Simulation summary

We ran GGA-PBEsol on InSc2BN4(010) surface (Cm) (6.9 Å thin film) (remark: doubtful: the cells may differ in a second way, such as a distortion that only some of them made, so their differences needn't come from the stated change) and found that its surface energy σ is 0.7 J m⁻².